Calculated properties

Q: What does optB88-vdW//rev-vdW-DF2 give for N(CH3)3(ads) → CH3N(CH2)CH3(ads) + H(ads) on Al/Cu-terminated η2-CuAl(001) in the b < c < a axis setting (remark: not checked against measurements)?
A: The ΔrE for separately adsorbed species is -0.16 eV.

Q: What does PBEsol give for a single W adatom on Ta(110) with Mn in a quarter of its top layer (remark: a lower site may have been missed; the clean slab's structure differs between functionals; the added element's arrangement is assumed)?
A: The distance to the closest Ta atom at the transition state for the easiest surface hop is 2.39 Å, the perpendicular height at the transition state for the most favourable hop, referenced to the clean surface's highest atom is 1.81 Å, the Bader charge at the transition state for the most favourable hop is -0.46 e and the adatom spin moment magnitude (Hirshfeld) at the lowest-barrier hopping saddle point is 0.22 μB.

Task: estimate the HSE06 on r²SCAN+rVV10 geometries result for monoclinic (P21/c) Hf0.5Zr0.5O2 with Ca on 6.25% of the cation sites and Ta on 12.5% of the cation sites (stress-free, one quasi-random Hf13Zr13Ta4Ca2O64 cell) (remark: not checked against measurements).
Answer: HOMO offset relative to the polar orthorhombic Pca2_1 phase, with levels aligned at the anions -0.14 eV and conduction band minimum relative to that of the polar Pca21 phase (aligned at the anions) -0.04 eV

Q: What does harmonic transition-state theory on rev-vdW-DF2 give for CHCHCHCHC* dissociating to CCHCHCHC* + H* on Al/Cu-terminated θ-CuAl2(101) (remark: this method missed its lab check on barriers; the surface itself rearranges)?
A: The decadic logarithm of the forward rate coefficient in s⁻¹ at 200 °C is 0.8, the decadic logarithm of the forward rate coefficient in s⁻¹ at 300 °C is 2.9, the decadic logarithm of the forward rate coefficient in s⁻¹ at 400 °C is 4.5 and the log10 of the site-normalized backward rate constant in s⁻¹ at unit coverages, 300 °C is 5.7.

Task: estimate the r²SCAN+rVV10 result for In and La co-doped wurtzite AlN (12.5% and 12.5% of cation sites, respectively) (zero pressure, single Al36In6La6N48 SQS realization, uniform (no nucleation or domain walls) switching through the layered hexagonal structure) (remark: this method missed its lab check; real films switch at far lower fields).
Answer: forward intrinsic coercive field (maximum-slope estimate from the switching path) 31.7 MV/cm and intrinsic Ec from the steepest slope of the path (backward) 30.7 MV/cm

Task: estimate the PBEsol result for ZnO, layered hexagonal, buckling suppressed by constraint, Be dopant on 8.33% of cation sites (εxx = εyy = +3% referred to the wurtzite phase's (0001) plane, one SQS realization, Zn44Be4O48) (remark: not checked against measurements).
Answer: relative energy (wurtzite film = 0) 133.4 meV per formula unit

Q: What does transition-state theory on rev-vdW-DF2//r²SCAN+rVV10 give for the reaction O-H* + O-Ti(OH)3* → (O)2Ti(OH)2* + H2O (condensation; following O-H* + TiCl4 → O-TiCl3* + HCl and then O-TiCl3* + H2O → O-TiCl2(OH)* + HCl and then O-TiCl2(OH)* + H2O → O-TiCl(OH)2* + HCl and then O-TiCl(OH)2* + H2O → O-Ti(OH)3* + HCl; the grafted Ti is bonded to two O of the surface) on hydroxylated anatase TiO2(001), OH_t density = 4.7 nm⁻² (t = terminal) (lateral cell area of 1.28 nm²) (remark: not checked against measurements; the products lie above the transition state)?
A: The log10(k/s⁻¹) at 100 °C is 8.2, the log10(k/s⁻¹) at 200 °C is 9.1, the log10(k/s⁻¹) at 300 °C is 9.6 and the log10(k/s⁻¹) at 400 °C is 10.0.

Q: What does rev-vdW-DF2 give for Rh(EtCp)(chd) adsorbed on Rh(211) precovered with 11.2 H per nm² (1.78 nm² cell, chd: 1,3-cyclohexadiene)?
A: The net Bader charge of the adsorbate is -0.04 e, the adsorption-induced work function change is -1.26 eV and the largest harmonic frequency of the adsorbed species is 3126 cm-1.

Task: estimate the DD-r²SCAN result for a pair made of Hf substituting for La and Ge substituting for La (Hf_La–Ge_La) in hexagonal lanthanum oxide in P-3m1 (energetically preferred configuration in each charge state) (remark: not checked against measurements).
Answer: relaxation volume ΔV_rel of the +2 charge state, Fermi energy at the valence band edge -6.6 Å3, V_rel (q = +2, EF = CBM) -5.7 Å3, strain derivative of the defect formation energy, dE_f/dε, for biaxial tension in the (001) plane, q = +2, EF at the VBM 418 meV/%, strain derivative of the defect formation energy for uniaxial stress along [100] (tensile strain positive), charge state +2, EF at the VBM, minimum over defect orientations 79 meV/% and max ∂E_form/∂ε for [100] uniaxial stress, tension positive, maximum taken over orientations, charge state q = +2, εF = VBM 81 meV/%

Task: estimate the r²SCAN+rVV10 result for the reaction O-AlMeCl* + OH → O-AlCl(OH)* + Me (ligand's substitution by a radical; following O-H* + AlMe2Cl → O-AlMeCl* + CH4; the grafted Al is bonded to one O and one OH of the surface) on hydroxylated α-cristobalite SiO2(101) with 4.9 single silanols per nm² (lateral cell area of 1.63 nm²).
Answer: Al–O distance for the bond formed in the reaction, in the product 1.69 Å

Q: What does PBE0-D3(BJ)/SMD//B3LYP-D4 give for HF2⁻-induced rupture of the Ge–Ge bond in the model germanium cluster GeH(GeH3)2-GeH3 in water with NH4⁺ present (microsolvated by 3 additional H2O, c(preassociated etchant) = 1 mol/L, direct path without an adduct) (remark: this method missed its lab check; the vibrations don't confirm a saddle)?
A: The Gibbs energy ΔG of transition state 2 (transfer of hydrogen) relative to the infinitely separated reactants at 25 °C is 161.2 kJ mol⁻¹.

Task: estimate the r²SCAN on HSE06 geometries result for C on Al's site next to Ge on Al's site in α-Al2O3 in R-3c (charge -1, spin 1/2, about C3 symmetry, nucleus: Al with 6 O at 1.84 to 2.00 Å, 4.4 Å from the atom with the most spin, mean of 3 alike) (remark: this charge is never the stable one; the isotropic part lacks core polarization).
Answer: isotropic hyperfine parameter a for ²⁷Al 7.29 MHz and ²⁷Al anisotropic hyperfine constant b (A∥ = a + 2b) 0.59 MHz

Task: estimate the DD-PBE0 on HSE06 geometries result for Cl on O's site next to F on O's site in monoclinic ZrO2 in P21/c (charge +1, spin 1/2, on the O site with 3 Zr at a mean 2.09 Å and the O site with 3 Zr at a mean 2.09 Å, about C1 symmetry, nucleus: O with 4 Zr at 2.17 to 2.26 Å, 2.17 Å from the atom with the most spin).
Answer: isotropic hyperfine parameter a for ¹⁷O -0.33 MHz, anisotropic ¹⁷O hyperfine coupling constant b (A∥ = a + 2b) -2.93 MHz, ¹⁷O quadrupole coupling constant -1.04 MHz and spin-up minus spin-down electron count in the atom's Voronoi cell 0.037 electrons

Task: estimate the G0W0@ωB97X-D3(BJ)//ωB97X-D3(BJ) result for gaseous MgCl(NH2) (name: amidochloromagnesium) (remark: not checked against measurements).
Answer: negative of the energy of occupied level 2 relative to vacuum, counted from the highest, degenerate levels grouped 11.5 eV, negative of the energy of occupied level 3 relative to vacuum, counted from the highest, degenerate levels grouped 12.3 eV, negative of the energy of occupied level 4 relative to vacuum, counted from the highest, degenerate levels grouped 13.2 eV, negative of the energy of occupied level 5 relative to vacuum, counted from the highest, degenerate levels grouped 15.7 eV, negative of the energy of occupied level 6 relative to vacuum, counted from the highest, degenerate levels grouped 24.0 eV and negative of the energy of occupied level 7 relative to vacuum, counted from the highest, degenerate levels grouped 25.5 eV

Task: estimate the r²SCAN+rVV10 result for the reaction Li* + F* + en(g) → Li vacancy + LiF(en)(g) (en = ethylenediamine) at a top Li atom (originally bonded to 5 F) on LiF(100) (1.18 nm² cell) (remark: not checked against measurements).
Answer: overall reaction energy, normalized per atom removed 2.78 eV

Q: What does ωB97M-V//r²SCAN+rVV10 give for the etch step *Hf + *OH + HF(g) + HF(g) → *Hf-F + HF(g) + H2O(g) (HF turning OH into H2O, with a second HF as the proton's relay) on monoclinic HfO2(-111) slab with a hydroxylated surface, OH densities 2.3 per nm² (terminal) and 2.3 per nm² (bridging) (A = 1.31 nm² per surface cell) (remark: not checked against measurements)?
A: The ΔE (separated reactants → separated products) is -0.20 eV, the most favorable ΔEr among the sites examined, with reactants and products both at infinite separation is -0.53 eV and the ΔE from separated reactants to adsorbed products, prior to desorption is -2.61 eV.